First-principles data

Q: What does PET-OMat-S (machine-learned potential) give for Ga$_{2}$In$_{2}$Cd$_{4}$SrBa in Amm2, orthorhombic?
A: The formation energy is -0.33 eV per atom.

Q: What does LDA give for Mg3CdO4 in Cmmm (remark: doubtful: it includes the strain energy of another functional's geometry)?
A: The formation energy is -2.59 eV per atom.

Q: What does PET-MAD-S 1.6 (machine-learned potential) give for Ti3Ga5 in Pmmm?
A: The formation energy is -0.49 eV per atom.

Task: estimate the PBEsol result for Cr$_{3}$Rb$_{3}$Se$_{5}$S in Cm, monoclinic.
Answer: formation energy -0.78 eV per atom

Q: What does LAK give for Tl$_{2}$SCl$_{6}$ in Fm$\bar{3}$m, cubic?
A: The formation energy is -0.77 eV per atom.

Q: What does SevenNet-l3i5 (machine-learned potential) give for Nb$_{4}$B$_{2}$SnP in P$\bar{6}$m2, hexagonal?
A: The formation energy is -0.62 eV per atom.

Task: estimate the PBEsol result for Ba2CN2F2 in P-3m1.
Answer: formation energy -2.18 eV per atom

Task: estimate the SCAN result for In$_{2}$Ag$_{2}$GeO$_{6}$ in C2/m, monoclinic.
Answer: formation energy -1.35 eV per atom

Q: What does MACE-MPA-0 (machine-learned potential) give for lead metastannate in R$\bar{3}$c, rhombohedral?
A: The formation energy is -1.54 eV per atom.

Task: estimate the r2SCAN result for VNO in P21/c (remark: doubtful: two programs disagree under PBEsol).
Answer: formation energy -1.47 eV per atom

Q: What does vdW-DF3-opt1 give for BiInRb$_{2}$Cl$_{6}$ in R3, rhombohedral (remark: doubtful: it relaxed to a cell whose proportions differ from the given one's by over 8%)?
A: The formation energy is -1.55 eV per atom.

Q: What does MS-B86bl give for BaMg2SbBi in P3m1?
A: The formation energy is -0.72 eV per atom.

Q: What does rSCAN give for ScHfIrRh in F-43m?
A: The formation energy is -1.06 eV per atom.

Task: estimate the HSE06 result for Hg$_{5}$S$_{4}$Se in Cm, monoclinic.
Answer: formation energy -0.26 eV per atom

Task: estimate the MACE-MPA-0 (machine-learned potential) result for AlIn$_{3}$AsSb$_{3}$ in R3m, rhombohedral.
Answer: formation energy -0.15 eV per atom

Task: estimate the r2SCAN result for PdMg$_{5}$ in P4/mmm, tetragonal.
Answer: formation energy -0.25 eV per atom

Q: What does r2SCAN give for Al$_{3}$PAsSb in P3m1, trigonal?
A: The formation energy is -0.49 eV per atom.

Task: estimate the r²SCAN+SOC result for silver thiophosphate in I$\bar{4}$2m, tetragonal (remark: doubtful: it includes the strain energy of another functional's geometry).
Answer: formation energy -0.27 eV per atom

Task: estimate the PET-OMAD-S (machine-learned potential) result for TiSiC2 in P-4m2.
Answer: formation energy -0.05 eV per atom

Q: What does SCAN give for beryllium sulfide in P4$_{2}$/mnm, tetragonal?
A: The formation energy is -1.22 eV per atom.
As measured, BeS (F-43m) has a formation enthalpy of -233.9 kJ/mol (298 K).

Task: estimate the LDA result for Mo$_{10}$ScLa in I4/mmm, tetragonal (remark: doubtful: it includes the strain energy of another functional's geometry).
Answer: formation energy 0.18 eV per atom

Q: What does PBEsol give for InB$_{3}$As$_{2}$Sb$_{2}$ in C2, monoclinic?
A: The formation energy is 0.32 eV per atom.

Task: estimate the PBEsol result for ZnZr$_{3}$ in I4/mmm, tetragonal.
Answer: formation energy -0.14 eV per atom

Task: estimate the AM05 result for AlRu$_{2}$Fe in R$\bar{3}$m, rhombohedral (remark: doubtful: it includes the strain energy of another functional's geometry).
Answer: formation energy -0.24 eV per atom

Task: estimate the LDA result for Ga$_{2}$In$_{2}$AsP$_{3}$ in Pm, monoclinic (remark: doubtful: it includes the strain energy of another functional's geometry).
Answer: formation energy -0.27 eV per atom

Task: estimate the LDA result for ZrLaPO$_{6}$ in P312, trigonal.
Answer: formation energy -3.26 eV per atom

Task: estimate the r2SCAN result for CuAg$_{2}$ in I4/mcm, tetragonal.
Answer: formation energy 0.12 eV per atom

Task: estimate the MACE-MPA-0 (machine-learned potential) result for Pd$_{3}$La$_{2}$ in Immm, orthorhombic.
Answer: formation energy -0.80 eV per atom

Task: estimate the r²SCAN+rVV10 result for ZnCd$_{2}$MgO$_{4}$ in Imma, orthorhombic.
Answer: formation energy -1.76 eV per atom

Task: estimate the PBEsol result for Ga$_{2}$Sc$_{6}$N in Fm$\bar{3}$m, cubic.
Answer: formation energy -0.83 eV per atom

Task: estimate the PBEsol result for ZnPtAgHf in I$\bar{4}$m2, tetragonal.
Answer: formation energy -0.49 eV per atom

Q: What does PBEsol+D3 give for Ba3In4O9 in R32?
A: The formation energy is -2.20 eV per atom.